Computed values

r2SCAN+D3(BJ) run on C4H6N4O3Se2 in P-1, no. 2, on the lattice of C4H6N4O3S2 finished: mean electron mass = 2.21 m_e
r2SCAN+rVV10 run on tin platinum sulfide SnPt3S8 in C2/m, no. 12, +1.2% biaxial strain in the (100) plane finished: volume = 20.0 Å³/atom
r2SCAN run on Fe3Au8 intermetallic in C2/m, no. 12 finished: volume = 16.3 Å³/atom
r2SCAN run on V5RhAl2 in P-4m2 finished: density of states within about 0.2 eV of the Fermi level = 0.657 states/eV per atom